Simulation summary

1. tetragonal Sr2Ni3CuGe4 (P-4m2, No. 115): r2SCAN colour parameter L* 78, a* value 3, b* 16, chroma C* 16